Formula, Space group, Case, Theory, Remark, Result
diamond-cubic Ge, Fd-3m, "Rh on Ge's site, net spin 1 μB at charge 0 and 0 μB at charge -1", HSE06 + one-dimensional multiphonon theory, "from an extrapolated curve; other routes probably dominate; such values missed their lab check badly, and real capture can be far faster", "hole capture cross section by direct multiphonon emission at 300 K for the defect in charge state -1 6.1e-15 cm²; hole capture cross section by direct multiphonon emission at 150 K for the defect in charge state -1 5.7e-16 cm²; hole capture cross section by direct multiphonon emission at 450 K for the defect in charge state -1 1.4e-14 cm²; C_p (300 K, direct multiphonon capture, defect charge q = -1 before capture) 1.2e-07 cm³/s; E_a of the hole-capture cross-section σ_p(T) around 300 K (initial charge state q = -1) 0.07 eV"
GaInO₄Zn, P2/m, "phosphorus incorporated on the oxygen sublattice, cation-ordered structure, O site coordinated by 3 In + 1 Zn (mean distance 2.12 Å), total magnetic moment 1 μB for q = +6 and 0 μB for q = +5", HSE06 + one-dimensional multiphonon theory, "it has rearranged away from the named sites; one charge is never the lowest (negative U); an unsure charge correction; from an extrapolated curve; other routes probably dominate; such values missed their lab check badly, and real capture can be far faster", "electron-capture cross section of the +6 charge state at 300 K, direct multiphonon process 2.3e-21 cm²; electron-capture cross section of the +6 charge state at 150 K, direct multiphonon process 1.5e-22 cm²; electron-capture cross section of the +6 charge state at 450 K, direct multiphonon process 4.1e-20 cm²; C_n (300 K, direct multiphonon capture, defect charge q = +6 before capture) 5.4e-14 cm³/s; apparent activation energy for thermally activated electron capture, from σ_n(T) near 300 K, capture at charge +6 0.16 eV"
corundum (Al₂O₃), -, "carbon interstitial, total magnetic moment 0 μB for q = 0 and 1 μB for q = -1", r2SCAN + one-dimensional multiphonon theory with HSE06 coupling, "a lower electronic state was found; from an extrapolated curve; other routes probably dominate; such values missed their lab check badly, and real capture can be far faster", hole capture cross section by direct multiphonon emission at 300 K for the defect in charge state -1 5.5e-22 cm²
GaN, -, "ruthenium interstitial, N↑ − N↓ equivalent to 1 μB at q = +1 and 0 μB at q = 0, higher-lying local minimum at q = +1", DD-r2SCAN + one-dimensional multiphonon theory with HSE06 coupling, "one charge is never the lowest (negative U); the spin is unsure; other routes probably dominate; such values missed their lab check badly, and real capture can be far faster", "electron-capture cross section of the +1 charge state at 300 K, direct multiphonon process 5.5e-16 cm²"
monoclinic HfO₂, P2₁/c, "defect pair of the hydrogen interstitial and zirconium incorporated on the hafnium sublattice, N↑ − N↓ equivalent to 1 μB at q = 0 and 0 μB at q = -1, higher-lying local minimum at q = 0", HSE06 + one-dimensional multiphonon theory, "one charge is never the lowest (negative U); the host also self-traps holes; other routes probably dominate; near or past the s-wave limit, so it only shows fast capture; depends on where the coupling is taken; such values missed their lab check badly, and real capture can be far faster", "hole capture cross section by direct multiphonon emission at 300 K for the defect in charge state -1 6.6e-16 cm²; hole capture cross section by direct multiphonon emission at 150 K for the defect in charge state -1 6.1e-16 cm²; hole capture cross section by direct multiphonon emission at 450 K for the defect in charge state -1 1.1e-15 cm²; C_p (300 K, direct multiphonon capture, defect charge q = -1 before capture) 4.4e-09 cm³/s; E_a of the hole-capture cross-section σ_p(T) around 300 K (initial charge state q = -1) 0.02 eV"
monoclinic ZrO2, P21/c, "Si on Zr's site, net spin 1 μB at charge +1 and 0 μB at charge 0, in a metastable form at charge 0", HSE06 + one-dimensional multiphonon theory, "it has rearranged away from the named sites; the host also self-traps holes; from an extrapolated curve; near or past the s-wave limit, so it only shows fast capture; such values missed their lab check badly, and real capture can be far faster", "hole capture cross section by direct multiphonon emission at 300 K for the defect in charge state 0 1.9e-14 cm²; hole capture cross section by direct multiphonon emission at 150 K for the defect in charge state 0 2.7e-14 cm²; hole capture cross section by direct multiphonon emission at 450 K for the defect in charge state 0 1.4e-14 cm²; C_p (300 K, direct multiphonon capture, defect charge q = 0 before capture) 1.2e-07 cm³/s; E_a of the hole-capture cross-section σ_p(T) around 300 K (initial charge state q = 0) -0.02 eV"
C, Fd-3m, "Fe on C's site, net spin 1 μB at charge +1 and 0 μB at charge 0", HISS + one-dimensional multiphonon theory with HSE06 coupling, "from an extrapolated curve; other routes probably dominate; depends on where the coupling is taken; such values missed their lab check badly, and real capture can be far faster", hole capture cross section by direct multiphonon emission at 300 K for the defect in charge state 0 7.5e-23 cm²
4H-CSi, -, "defect pair of a silicon monovacancy and a silicon monovacancy, both on k sites of Si, spin moment 2 μB in charge state 0 and 3 μB in charge state -1", HSE06 + one-dimensional multiphonon theory, "the same atoms are lower as another defect; the spin is unsure; may be a broken-symmetry spin state; from an extrapolated curve; other routes probably dominate; such values missed their lab check badly, and real capture can be far faster", "hole capture cross section by direct multiphonon emission at 300 K for the defect in charge state -1 4.9e-21 cm²; hole capture cross section by direct multiphonon emission at 150 K for the defect in charge state -1 4.8e-21 cm²; hole capture cross section by direct multiphonon emission at 450 K for the defect in charge state -1 1e-20 cm²; C_p (300 K, direct multiphonon capture, defect charge q = -1 before capture) 4.5e-14 cm³/s; E_a of the hole-capture cross-section σ_p(T) around 300 K (initial charge state q = -1) 0.03 eV"
Si, -, "substitutional nickel, total magnetic moment 1 μB for q = +1 and 0 μB for q = 0", DD-r2SCAN + one-dimensional multiphonon theory with HSE06 coupling, "the spin is unsure; a lower electronic state was found; from an extrapolated curve; near or past the s-wave limit, so it only shows fast capture; such values missed their lab check badly, and real capture can be far faster", hole capture cross section by direct multiphonon emission at 300 K for the defect in charge state 0 1.2e-13 cm²
β-Si3N4, P63/m, "vacancy of N, on the N site with 3 Si neighbours at a mean 1.73 Å, net spin 0 μB at charge +1 and 1 μB at charge 0", r2SCAN + one-dimensional multiphonon theory with HSE06 coupling, "the carrier changes its orbital on the way; depends on where the coupling is taken; such values missed their lab check badly, and real capture can be far faster", hole capture cross section by direct multiphonon emission at 300 K for the defect in charge state 0 5.3e-21 cm²
HfO₄Zr, Pc, "manganese incorporated on the hafnium sublattice, total magnetic moment 3 μB for q = 0 and 4 μB for q = -1", HISS + one-dimensional multiphonon theory with HSE06 coupling, "the host also self-traps holes; near or past the s-wave limit, so it only shows fast capture; such values missed their lab check badly, and real capture can be far faster", hole capture cross section by direct multiphonon emission at 300 K for the defect in charge state -1 1.1e-14 cm²
α-quartz O₂Si, P3₂21, "carbon incorporated on the silicon sublattice, total magnetic moment 1 μB for q = +1 and 0 μB for q = 0", HISS + one-dimensional multiphonon theory with HSE06 coupling, "one vibration describes it poorly; the carrier changes its orbital on the way; from an extrapolated curve; near or past the s-wave limit, so it only shows fast capture; such values missed their lab check badly, and real capture can be far faster", hole capture cross section by direct multiphonon emission at 300 K for the defect in charge state 0 5.5e-20 cm²
bixbyite In2O3, Ia-3, "Cu on In's site, on the In site with 6 O neighbours at a mean 2.18 Å, net spin 2 μB at charge 0 and 1 μB at charge -1, in a metastable form at charge -1", HSE06 + one-dimensional multiphonon theory, "the host also self-traps holes; from an extrapolated curve; other routes probably dominate; such values missed their lab check badly, and real capture can be far faster", "hole capture cross section by direct multiphonon emission at 300 K for the defect in charge state -1 1.2e-16 cm²; hole capture cross section by direct multiphonon emission at 150 K for the defect in charge state -1 5.7e-17 cm²; hole capture cross section by direct multiphonon emission at 450 K for the defect in charge state -1 2.7e-16 cm²; C_p (300 K, direct multiphonon capture, defect charge q = -1 before capture) 6.3e-10 cm³/s; E_a of the hole-capture cross-section σ_p(T) around 300 K (initial charge state q = -1) 0.05 eV"
wurtzite AlN, P63mc, "Ni on Al's site, net spin 2 μB at charge -1 and 1 μB at charge -2", HSE06 + one-dimensional multiphonon theory, "other routes probably dominate; such values missed their lab check badly, and real capture can be far faster", "electron-capture cross section of the -1 charge state at 300 K, direct multiphonon process 1.6e-19 cm²; electron-capture cross section of the -1 charge state at 150 K, direct multiphonon process 3.7e-20 cm²; electron-capture cross section of the -1 charge state at 450 K, direct multiphonon process 3.1e-19 cm²; C_n (300 K, direct multiphonon capture, defect charge q = -1 before capture) 3.4e-12 cm³/s; apparent activation energy for thermally activated electron capture, from σ_n(T) near 300 K, capture at charge -1 0.05 eV"
MgO, -, "phosphorus incorporated on the oxygen sublattice, total magnetic moment 2 μB for q = +1 and 1 μB for q = 0", r2SCAN + one-dimensional multiphonon theory with HSE06 coupling, "the carrier changes its orbital on the way; from an extrapolated curve; such values missed their lab check badly, and real capture can be far faster", hole capture cross section by direct multiphonon emission at 300 K for the defect in charge state 0 4e-17 cm²